DFT results

the reaction cyclo[C(C(C)(CH2))CH(O)CC(C)CHCH]* → CH2C(C)CCHCHC(C)CCHO* on Ru(0001) was studied in optB88-vdW//rev-vdW-DF2 (remark: the same calculation in rev-vdW-DF2 missed its lab check), where its activation energy from the adsorbed reactant equals 0.58 eV.